harmonic transition-state theory on rev-vdW-DF2 gives the reaction MoHCp(CO)3* + H* → MoCp(CO)3* + H2* on Mo(110) precovered with 11.4 H per nm² (periodic surface cell of 1.75 square nanometres) (remark: this method missed its lab check on clean surfaces' barriers; it may split as it lands; the barrier may be far too high, as the path may not begin at the reactant's lowest pose; only an estimate, as no saddle converged; may be too fast, as any rise to the separated fragments isn't counted) a log10 of the forward rate constant in s⁻¹ at 200 °C, per site at unit coverages of 2.2, a log10 of the forward rate constant in s⁻¹ at 300 °C, per site at unit coverages of 4.0 and a log10 of the forward rate constant in s⁻¹ at 400 °C, per site at unit coverages of 5.2.
harmonic transition-state theory on rev-vdW-DF2 predicts that the reaction Rh(EtCp)(chd)* → Rh(chd)* + (EtCp)* on Rh(211) precovered with 7.9 NH per nm² (1.78 nm² cell, chd: 1,3-cyclohexadiene) (remark: this method missed its lab check on clean surfaces' barriers; only an estimate, as no saddle converged; may be too fast, as any rise to the separated fragments isn't counted) has a log10 of the forward rate constant in s⁻¹ at 200 °C of -4.6, a log10 of the forward rate constant in s⁻¹ at 300 °C of -1.7, a log10 of the forward rate constant in s⁻¹ at 400 °C of 0.3 and a log₁₀ of the reaction probability per gas-surface collision at 300 °C, without blocking by the layer of -10.9.
harmonic transition-state theory on RPBE//rev-vdW-DF2 predicts that the dissociation of adsorbed H2 into 2 H adatoms on Ir(111) with CO preadsorbed at 7.8 nm⁻² (periodic surface cell of 1.03 square nanometres) (remark: DFT didn't follow the whole path) has a log10 of the forward rate constant in s⁻¹ at 200 °C of 6.3, a log10 of the forward rate constant in s⁻¹ at 300 °C of 7.2, a log10 of the forward rate constant in s⁻¹ at 400 °C of 7.7, a log10 of the backward rate constant in site⁻¹ s⁻¹ at 300 °C and unit coverages of 7.2 and a log₁₀ of the reaction probability per gas-surface collision at 300 °C, without blocking by the layer of -5.4.
harmonic transition-state theory on RPBE//rev-vdW-DF2 predicts that the reaction Ru(dmbd)(CO)2* → Ru(CO)2* + dmbd* on Al/Ru-terminated RuAl(110) (dmbd: 2,3-dimethylbutadiene) (remark: the saddle is mainly another motion than the bond's breaking) has a log10 of the forward rate constant in s⁻¹ at 200 °C of -3.8, a log10 of the forward rate constant in s⁻¹ at 300 °C of -1.1, a log10 of the forward rate constant in s⁻¹ at 400 °C of 0.9 and a log10 of the backward rate constant in site⁻¹ s⁻¹ at 300 °C and unit coverages of -0.8.
harmonic transition-state theory on rev-vdW-DF2 gives the Langmuir–Hinshelwood step H2* + Cl* → HCl* + H* on Al-terminated NiAl(100) (remark: this method missed its lab check on barriers; only an estimate, as no saddle converged; a reactant or product has no intact minimum) a log10 of the forward rate constant in s⁻¹ at 200 °C, per site at unit coverages of -5.9, a log10 of the forward rate constant in s⁻¹ at 300 °C, per site at unit coverages of -3.1 and a log10 of the forward rate constant in s⁻¹ at 400 °C, per site at unit coverages of -1.2.
harmonic transition-state theory on optB88-vdW//rev-vdW-DF2 predicts that the reaction Al(CH3CH(CH2)CH3)2(Cp)* → Al(CH3CH(CH2)CH3)2* + (Cp)* on Al-terminated Ni2Al3(10-11) (remark: the same calculation in rev-vdW-DF2 missed its lab check on barriers; an adsorbate's ring lies on the surface, and has nearly left its metal) has a log10 of the forward rate constant in s⁻¹ at 200 °C of 9.9, a log10 of the forward rate constant in s⁻¹ at 300 °C of 10.4 and a log10 of the forward rate constant in s⁻¹ at 400 °C of 10.8.
harmonic transition-state theory on RPBE//rev-vdW-DF2 gives the reaction Al(C2H5)2(Cp)* → Al(C2H5)2* + (Cp)* on Al-terminated D023-ZrAl3(110) (remark: a reactant or product has no intact minimum; the reactant is unbound in this method, so this means little) a log10 of the forward rate constant in s⁻¹ at 200 °C of 11.0, a log10 of the forward rate constant in s⁻¹ at 300 °C of 11.4 and a log10 of the forward rate constant in s⁻¹ at 400 °C of 11.7.
harmonic transition-state theory on RPBE//rev-vdW-DF2 predicts that the reaction AlH3(N(CH3)3)* → AlH2(N(CH3)3)* + H* on Al-terminated γ-TiAl(110) precovered with 3.7 N(CH3)2 per nm² (periodic surface cell of 1.37 square nanometres) (remark: the layer rearranges into a higher form than its reference, and a lower one may exist; an adsorbed state may be short-lived; may be too fast, as any rise to the separated fragments isn't counted; the reactant is unbound in this method, so this means little) has a log10 of the forward rate constant in s⁻¹ at 200 °C of 12.8, a log10 of the forward rate constant in s⁻¹ at 300 °C of 12.9 and a log10 of the forward rate constant in s⁻¹ at 400 °C of 12.9.
harmonic transition-state theory on rev-vdW-DF2 predicts that the reaction Ru(chd)(CO)* → Ru(chd)* + CO* on Ru(10-15) (chd: 1,3-cyclohexadiene) (remark: this method missed its lab check on barriers; an adsorbate's ring lies on the surface, and has nearly left its metal) has a log10 of the forward rate constant in s⁻¹ at 200 °C of 12.1, a log10 of the forward rate constant in s⁻¹ at 300 °C of 12.4 and a log10 of the forward rate constant in s⁻¹ at 400 °C of 12.6.
harmonic transition-state theory on RPBE//rev-vdW-DF2 gives the elementary step CCHCHC(O)CCHCHC* + * → CCHCHCCO* + CHCHC* on Pt(111) a log10 of the forward rate constant in s⁻¹ at 200 °C of 3.8, a log10 of the forward rate constant in s⁻¹ at 300 °C of 5.6, a log10 of the forward rate constant in s⁻¹ at 400 °C of 7.0 and a log10 of the backward rate constant in site⁻¹ s⁻¹ at 300 °C and unit coverages of 1.4.
harmonic transition-state theory on RPBE//rev-vdW-DF2 gives the dissociation of adsorbed HCN into adsorbed CN and H on Al/Ir-terminated IrAl(110) with 15.6 preadsorbed Al atoms per nm² (periodic surface cell of 1.02 square nanometres) a log10 of the forward rate constant in s⁻¹ at 200 °C of -3.9, a log10 of the forward rate constant in s⁻¹ at 300 °C of -0.9, a log10 of the forward rate constant in s⁻¹ at 400 °C of 1.2 and a log10 of the reactive sticking probability at 300 °C of -12.1.
harmonic transition-state theory on r2SCAN+rVV10//rev-vdW-DF2 predicts that the reaction Cu(acac)2* → Cu(CH3C(O)CHC(CH2)O)(acac)* + H* on Al-terminated θ-CuAl2(001) precovered with 2.7 CH3CH(CH2)CH3 per nm² (1.83 nm² cell, acac: acetylacetonate) (remark: the same calculation in rev-vdW-DF2 missed its lab check on clean surfaces' barriers; the surface itself rearranges; the layer rearranges into a higher form than its reference, and a lower one may exist; it may split as it lands; the search may have missed a lower arrangement of the layer; may be too fast, as any rise to the separated fragments isn't counted) has a log10 of the forward rate constant in s⁻¹ at 200 °C of 3.7.
harmonic transition-state theory on rev-vdW-DF2 predicts that the reaction Hf(CH3)2Cp2* → Hf(CH2)(CH3)Cp2* + H* on Hf/N-terminated HfN(100) (remark: this method missed its lab check on barriers; an adsorbed state has a lower form, perhaps behind a barrier; the barrier may be too low, as DFT didn't follow the whole path) has a log10 of the forward rate constant in s⁻¹ at 200 °C of 1.6, a log10 of the forward rate constant in s⁻¹ at 300 °C of 3.4 and a log10 of the forward rate constant in s⁻¹ at 400 °C of 4.6.
harmonic transition-state theory on r2SCAN+rVV10//rev-vdW-DF2 predicts that the reaction SiFI2* → SiFI* + I* on Si/Ti-terminated Ti5Si3(0001) (remark: the same calculation in rev-vdW-DF2 missed its lab check on barriers; run without spin, with rev-vdW-DF2's change with spin added; the program warned about an electronic state; the barrier may be far too high, as the path may not begin at the reactant's lowest pose) has a log10 of the forward rate constant in s⁻¹ at 200 °C of 5.4, a log10 of the forward rate constant in s⁻¹ at 300 °C of 6.6, a log10 of the forward rate constant in s⁻¹ at 400 °C of 7.5 and a log10 of the backward rate constant in site⁻¹ s⁻¹ at 300 °C and unit coverages of -6.0.
harmonic transition-state theory on optB88-vdW//rev-vdW-DF2 predicts that the reaction Ta((CH3)3CN)(N(CH3)2)2(NH2)* + H* → Ta((CH3)3CN)(N(CH3)2)(NH2)* + HN(CH3)2* on N-terminated ε-TaN(10-11) (remark: the same calculation in rev-vdW-DF2 missed its lab check on barriers) has a log10 of the forward rate constant in s⁻¹ at 200 °C, per site at unit coverages of -7.3, a log10 of the forward rate constant in s⁻¹ at 300 °C, per site at unit coverages of -3.5 and a log10 of the forward rate constant in s⁻¹ at 400 °C, per site at unit coverages of -0.9.
harmonic transition-state theory on optB88-vdW//rev-vdW-DF2 gives I loss from SiH2I2* to give SiH2I* and I* on the Si-terminated (110) facet of Mo3Si already carrying 17.0 O adatoms per nm² (periodic surface cell of 1.35 square nanometres) (remark: the same calculation in rev-vdW-DF2 missed its lab check on clean surfaces' barriers; the surface itself rearranges; the layer rearranges into a lower form than its reference; it may split as it lands; the layer has a lower arrangement that the search missed; counts from the reactant's rearranged layer; the top may be too high, as its layer is in a higher form than the reactant's; the search may have missed a lower arrangement of the layer; may include a further rebuilding of the surface; only an estimate, as no saddle converged) a log10 of the forward rate constant in s⁻¹ at 200 °C of -0.5, a log10 of the forward rate constant in s⁻¹ at 300 °C of 1.9 and a log10 of the forward rate constant in s⁻¹ at 400 °C of 3.6.
harmonic transition-state theory on optB88-vdW//rev-vdW-DF2 gives the reaction SiH2Cl2* → SiH2Cl* + Cl* on Si-terminated PtSi(011) (axes b < a < c) precovered with 6.3 Cl per nm² (periodic surface cell of 1.58 square nanometres) (remark: the same calculation in rev-vdW-DF2 missed its lab check on clean surfaces' barriers; the surface itself rearranges; the barrier may be too high, as the path starts above the reactants' lowest state; the layer rearranges into a higher form than its reference, and a lower one may exist) a log10 of the forward rate constant in s⁻¹ at 200 °C of -12.6, a log10 of the forward rate constant in s⁻¹ at 300 °C of -8.4 and a log10 of the forward rate constant in s⁻¹ at 400 °C of -5.4.
harmonic transition-state theory on optB88-vdW//rev-vdW-DF2 predicts that the bond-breaking step SiH3SiH2SiH2* → SiH2SiH2* + SiH3* on the Mo/Si-terminated (110) slab of tetragonal MoSi2 (remark: the same calculation in rev-vdW-DF2 missed its lab check on barriers; a bond is so stretched that an adsorbate may be little more than its pieces) has a log10 of the forward rate constant in s⁻¹ at 200 °C of 8.8, a log10 of the forward rate constant in s⁻¹ at 300 °C of 9.5 and a log10 of the forward rate constant in s⁻¹ at 400 °C of 10.0.
harmonic transition-state theory on rev-vdW-DF2 gives the reaction Al(CH3CH(CH2)CH3)Cl2* → AlCl2* + CH3CH(CH2)CH3* on Al/Cu-terminated η2-CuAl(001) (axes b < c < a) (remark: this method missed its lab check on barriers) a log10 of the forward rate constant in s⁻¹ at 200 °C of 6.7, a log10 of the forward rate constant in s⁻¹ at 300 °C of 7.8, a log10 of the forward rate constant in s⁻¹ at 400 °C of 8.5, a log10 of the backward rate constant in site⁻¹ s⁻¹ at 300 °C and unit coverages of 9.8 and a log10 of the reactive sticking probability at 300 °C of 0.0.
harmonic transition-state theory on r2SCAN+rVV10//rev-vdW-DF2 predicts that the reaction CH3C* → CH3* + C* on Ni/Si-terminated NiSi(010) (axes b < a < c) (remark: the same calculation in rev-vdW-DF2 missed its lab check on barriers; the barrier may be too low, as DFT didn't follow the whole path) has a log10 of the forward rate constant in s⁻¹ at 200 °C of -1.0, a log10 of the forward rate constant in s⁻¹ at 300 °C of 1.5, a log10 of the forward rate constant in s⁻¹ at 400 °C of 3.3 and a log10 of the backward rate constant in site⁻¹ s⁻¹ at 300 °C and unit coverages of 0.5.
harmonic transition-state theory on rev-vdW-DF2 gives the reaction W(CH3)6* → W(CH3)5* + CH3* on Si-terminated tetragonal WSi2(112) precovered with 3.2 N(CH3)2 per nm² (periodic surface cell of 1.24 square nanometres) (remark: this method missed its lab check on clean surfaces' barriers; may be too fast, as any rise to the separated fragments isn't counted) a log10 of the forward rate constant in s⁻¹ at 200 °C of 8.6, a log10 of the forward rate constant in s⁻¹ at 300 °C of 9.3, a log10 of the forward rate constant in s⁻¹ at 400 °C of 9.8 and a log₁₀ of the reaction probability per gas-surface collision at 300 °C, without blocking by the layer of -2.7.